First-principles data

r2SCAN meta-GGA gives NiAlSb (F-43m) a calculated E_gap of 0.0 eV.